Simulation summary

Q: What does GGA-PBEsol give for Ti4MnCo5 (space group P4/mmm)?
A: The net magnetic moment μ is 0.71 Bohr magnetons per atom.